{"formula": "the reaction SiHOCH(CH2N(CH3)2)(CH3)* → SiOCH(CH2N(CH3)2)(CH3)* + H* on Si-terminated NiSi2(111)", "xc": "harmonic transition-state theory on optB88-vdW//rev-vdW-DF2", "remark": "the same calculation in rev-vdW-DF2 missed its lab check on barriers", "log10 of the forward rate constant in s⁻¹ at 200 °C": 10.7, "log10 of the forward rate constant in s⁻¹ at 300 °C": 11.2, "log10 of the forward rate constant in s⁻¹ at 400 °C": 11.5, "common logarithm of the rate constant of the back reaction in s⁻¹ per site, at 300 °C and unit coverages": 9.8}
{"formula": "amorphous InGaZnO4 quenched at 3 K/ps", "case": "Zn atom (bonded to 5 O at 1.97 to 2.13 Å), sample 4, generated by quenching, no defect introduced", "xc": "r²SCAN with semicore states", "remark": "such values missed their lab check; a learned potential made the glass; the sign means little, as η is near 1", "⁶⁷Zn quadrupole coupling C_Q (eQV_zz/h) [MHz]": 13.0}
{"formula": "(3 NH2 + 1 NH3) per 4 top Al atoms on AlN(0001)", "case": "reaction Mo(MeCp)(CO)2(NO) → Mo(MeCp)(CO)(NO)* + CO (Mo(MeCp)(CO)2(NO) = dicarbonyl(methylcyclopentadienyl)(nitrosyl)molybdenum), 1.00 nm² of surface per supercell", "xc": "r²SCAN+rVV10", "remark": "the polar slab has an unscreened field", "q_B(reacting N, TS) from Bader charge analysis [e]": -1.54, "q_B(reacting Mo, TS) from Bader charge analysis [e]": 1.50, "q_B(reacting C, TS) from Bader charge analysis [e]": 1.05}
{"formula": "amorphous SiO2 surface with Si-CH3 species at an areal density of 4.1 nm⁻²", "case": "Cl atom (bonded to Al; one of 3 alike) of intact adsorbed AlCl3, adsorption density 0.69 nm⁻²", "xc": "HSE06 ΔSCF on r²SCAN+rVV10 geometries", "remark": "its lab check passed, but had no case like this; one small patch, and a learned potential made the glass", "Cl 2p3/2 binding energy (referenced to the vacuum level of the adsorbate-free surface, calibrated to one measured line) [eV]": 203.81}
{"formula": "reaction RuCl(CO)3(g) + e⁻ → RuCl(CO)2(g) + CO⁺(g) + 2e⁻", "xc": "B2GP-PLYP-D3(BJ)//ωB97X-D3(BJ)", "remark": "not checked against measurements", "thermochemical threshold at 0 K [eV]": 15.26}
{"formula": "CaF2", "sg": "Fm-3m", "case": "lithium incorporated on the calcium sublattice", "xc": "r2SCAN", "number of unpaired spins in charge state +1": 0.0, "number of unpaired spins in charge state 0": 1, "number of unpaired spins in charge state -1": 0.0, "Li site-projected magnetic moment inside the PAW augmentation sphere, defect charge 0 [Bohr magnetons]": 0.00}
{"formula": "fluorinated wurtzite ZnO(0001), with 5.6 bridging F per nm²", "case": "surface O atom (bonded to 4 Zn; 2.0 Å below the surface's top heavy atom; one of 6 alike)", "xc": "HSE06 ΔSCF on r²SCAN+rVV10 geometries", "remark": "its lab check passed, but had no case like this; the slab has an unscreened polarization field", "O 1s photoelectron peak position on a vacuum-referenced binding-energy scale calibrated with one experimental line [eV]": 535.70}
{"formula": "fluorinated α-Al2O3(0001) with 10.2×10¹⁴ F/cm²", "case": "reaction Al* + 3 F* + 3 HNMe2(g) → Al vacancy + Al(NMe2)3(g) + 3 HF(g) at a top Al atom (originally bonded to 3 F and 3 O), rebuilt surface, 1.37 nm² simulation cell", "xc": "r²SCAN+rVV10", "remark": "this method missed its lab check on which materials etch; the starting site has a lower form; the surface has many rebuilt forms, and lower ones may exist", "overall reaction energy, normalized per atom removed [eV]": 7.90}
{"formula": "Co + Ru system (two neutral atoms in free space)", "case": "unrestricted formalism, lowest electronic state obtained", "xc": "scalar-relativistic Hartree-Fock", "remark": "unlike r2SCAN's", "number of spin-up minus spin-down electrons with the atoms 1.4 Å apart": 3, "number of spin-up minus spin-down electrons with the atoms 1.6 Å apart": 5, "number of spin-up minus spin-down electrons with the atoms 1.8 Å apart": 7, "number of spin-up minus spin-down electrons with the atoms 2 Å apart": 7}
{"formula": "gas-phase dissociative electron attachment e⁻ + SeH(OtBu) → Se(OtBu) + H⁻", "xc": "ωB97M-V//ωB97X-D3(BJ)", "remark": "not checked against measurements", "thermochemical threshold at 0 K [eV]": 2.13}
{"formula": "isolated Mo adatom on W(110) with 25% Pd in the top layer", "xc": "r²SCAN+rVV10", "remark": "the added element's arrangement is assumed", "energy change for site exchange with a surface atom [eV]": -1.739}
{"formula": "NH2/NH-terminated amorphous Si3N4 (4.3 NH2/nm², 4.3 NH/nm²)", "case": "reaction [C4H7O2]* + Ru(EtCp)2 → EtCp* + [C4H7O2]Ru(EtCp) (Ru(EtCp)2 = bis(ethylcyclopentadienyl)ruthenium) at a full inhibitor layer of butanoic acid (bound by nPrCOOH + NH2* → C4H7O2* + NH3; 4.3 per nm²), less one molecule per cell,, 1.16 nm² of surface per supercell", "xc": "optB88-vdW//r²SCAN+rVV10", "remark": "not checked against measurements; from a constrained structure, not a true saddle; its edge-sharing tetrahedra may be unusually reactive; one patch of a glass that a learned potential made; the slab has a lower form", "ΔE‡ relative to the separated reactants [eV]": 4.20, "surface reaction barrier starting from the adsorbed state [eV]": 5.21}
{"formula": "gas-phase dissociation NiCl2(NCMe) → NiCl2 + MeCN", "case": "NCMe: acetonitrile", "xc": "B2GP-PLYP-D3(BJ)//ωB97X-D3(BJ)", "remark": "not checked against measurements", "bond dissociation energy D_0 [eV]": 1.00}
{"formula": "Si(100) (2×1) reconstructed surface with every dimer atom capped by one H", "case": "reaction pyridine → C5H5N* (in which the surface's Si-Si bond parts), 1.18 nm² of surface per supercell", "xc": "r²SCAN+rVV10", "remark": "not checked against measurements", "reaction energy from the separated reactants to the adsorbed products [eV]": -0.10}
{"formula": "C_i at the asymmetric 22° GB (10 -9 -1 7)/(5 -11 6 7), hcp Ru", "case": "MLIP stability rank 96/101 (rank 1 most stable), solute coverage 0.84 atoms/nm²", "xc": "r2SCAN", "shortest C–Ru interatomic distance [Å]": 1.86, "Q_Bader of solute C [e]": -0.73, "volume of the Voronoi polyhedron around the C solute [Å^3]": 9.6}
{"formula": "BHN(CH3)2(ads) → BN(CH3)2(ads) + H(ads) on the Mo(111) surface", "xc": "rev-vdW-DF2", "remark": "not checked against measurements", "reaction energy E_rxn, non-interacting separate adsorbates [eV]": -0.13}